[HSE06 hybrid DFT] ZnInGaO4 (R3m), iridium dopant on a zinc site (Ir_Zn), ordered model, charge +3 (remark: its small supercell probably lowers the symmetry): separation between the iridium atom and each of its 3 nearest oxygen atoms = 1.85 Å, longitudinal force constant ΦL(Ir–O) for the 3 O atoms nearest to Ir = 25.9 eV/Å², Ir–O distance (4th nearest O atom) = 2.00 Å, spring constant along the line from iridium to the 4th closest oxygen atom = 10.2 eV/Å², Ir–O distance (5th nearest O atom) = 2.07 Å, spring constant along the line from iridium to the 5th closest oxygen atom = 7.7 eV/Å²